Computed values

MACE-MPA-0 (machine-learned potential) gives Ba4AsSe2 (Cmcm) a mean atomic volume of 39.7 A^3/atom.

SevenNet-0 (machine-learned potential) gives Fe3Pt4Ni2 (C2/m) a mean atomic volume of 13.3 A^3/atom.

r²SCAN+rVV10 gives CaNi2In2 (C2/m) a mean atomic volume of 19.7 A^3/atom.

DFT-r2SCAN gives Cu8SiGe (P4/m) a mean atomic volume of 11.9 A^3/atom.

MACE-MPA-0 (machine-learned potential) predicts that Hf5Cr3Zn4N4 (Cm) (remark: doubtful: the cells may differ in a second way, such as a distortion that only some of them made, so their differences needn't come from the stated change) has a mean atomic volume of 13.8 A^3/atom.

DFT-PBEsol gives Ti3Ni4Zn (C2/m) a mean atomic volume of 12.7 A^3/atom.

DFT-PBEsol gives CuAu3InSb (R3m) a mean atomic volume of 18.7 A^3/atom.

DFT-PBEsol predicts that ZnInPO (Pmc2_1) has a mean atomic volume of 17.6 A^3/atom.

DFT-PBEsol gives La4CoPd3Ge4N4 (I-42m) a mean atomic volume of 16.7 A^3/atom.

DFT-r2SCAN gives Co2Pt3Ni (P1) a mean atomic volume of 13.4 A^3/atom.

DFT-r2SCAN predicts that Ru3Pt5Al8 (Pm-3m) has a mean atomic volume of 13.8 A^3/atom.

PET-OMat-S (machine-learned potential) predicts that Zr2InN (P6_3/mmc) has a mean atomic volume of 17.7 A^3/atom.